Formula & Space group & System & Theory & Result \\
\hline
CsKLuInCl$_6$ & R3 & using the CsKScInCl$_6$ cell parameters & r2SCAN & mean NN distance 2.758 Å; mean Lu-site bond distance (CN = 6) 2.576 Å \\
Hf2V2C3N & Pmmm & on the lattice of Hf2Ta2C3N & PBEsol & mean NN distance 2.201 Å; mean V-site bond distance (CN = 6) 2.256 Å \\